According to PBE+D3, the (100) Mg2N4SiSn surface (space group I-4) (9.4-Å-thick slab) has a calculated energy band gap of 0.2 eV.
At the optB86b-vdW level, an ultrathin sheet of BiSSbTe2 (space group R3m) (1 ML) shows a calculated energy band gap of 1.2 eV.